2H-MoS2, complex formed by Mo-site Re and S-site Se, 2H polytype, at the measured lattice, charge +1, atom: Se with 1 Re at 2.50 Å, 2 Mo at 2.52 Å and 7 S at 3.16 to 3.22 Å, part of the defect
functional: PBEsol ΔSCF on r2SCAN geometries
remark: such values missed their lab check, which had only other elements
Se 3d core-level shift with respect to Se_S in the 0 charge state: 0.64 eV